{"compound": "CHCHCHCHCH on Ir(111)", "method": "rev-vdW-DF2", "shortest C–Ir bond length between adsorbate and surface [Å]": 2.06, "largest C-C bond length inside the adsorbate [Å]": 1.49}